Simulation summary

HSE06 predicts that a neutral Se-on-Cd antisite (site 1 of 2) in Cd3SnSe4 [P4/mmm] (32-atom cell, from the pure elements) (remark: doubtful: it includes the strain energy of another functional's geometry) has a defect formation energy of 2.1 eV.

PBEsol predicts that a neutral selenium monovacancy ($\mathrm{V_{Se}}$) (site 6 of 6) in Zn$_{3}$Cd$_{5}$Se$_{6}$Te$_{2}$ [No. 160] (pure-element reservoirs, 48-atom supercell) has a defect formation energy of 2.9 eV.

r2SCAN+D3(BJ)-ATM gives a neutral platinum monovacancy ($\mathrm{V_{Pt}}$) (site 1 of 5) in Pt$_{14}$HfMg [No. 123] (pure-element reservoirs, 32-atom supercell) (remark: doubtful: it includes the strain energy of another functional's geometry) a defect formation energy of 0.9 eV.

LDA predicts that neutral nickel on the iridium site ($\mathrm{Ni_{Ir}}$) (8-fold site) in Al$_{4}$NiPtIr$_{2}$ [No. 99] (pure-element reservoirs, 32-atom supercell) (remark: doubtful: it includes the strain energy of another functional's geometry) has a defect formation energy of 0.7 eV.

r2SCAN predicts that a neutral tungsten monovacancy ($\mathrm{V_{W}}$) (12-fold site) in W$_{3}$Nb [No. 131] (supercell size: 32 atoms, chemical potential limit: Nb-rich) has a defect formation energy of 3.8 eV.

PBEsol predicts that a neutral antimony monovacancy ($\mathrm{V_{Sb}}$) in a sheet of MgSb$_{2}$F$_{8}$ (pure-element reservoirs, 33-atom supercell) has a defect formation energy of 5.9 eV.

r2SCAN gives a neutral silicon vacancy ($\mathrm{V_{Si}}$) in Si-III (pure-element reservoirs, 32-atom supercell) (remark: doubtful: it includes the strain energy of another functional's geometry) a defect formation energy of 2.2 eV. Experiment gives Si (Fd-3m) a vacancy formation energy of 3.85 eV (neutral vacancy).

PET-OMat-S+D3(BJ) (machine-learned potential) predicts that a neutral Ge vacancy (site 2 of 2) in Ge [P42/mnm] (48-atom cell, from the pure elements) has a defect formation energy of 2.4 eV.